Simulation summary

[DFT (PBEsol)] isolated Mo adatom on Al(111) with 25% Mn in the top layer (remark: the adatom is metastable, as it's lower once it enters or rearranges the surface; the adatom is partly embedded, or the surface buckles under it; the added element's arrangement is assumed): d(ad–Mn), shortest, most stable site = 2.13 angstrom, height above the topmost atom of the clean surface at the most stable adsorption site = 0.83 angstrom, QTAIM (Bader) charge at the minimum-energy site = -1.18 e, adatom local spin magnetic moment, magnitude, by Hirshfeld analysis at the energetically most favorable site = 0.32 μ_B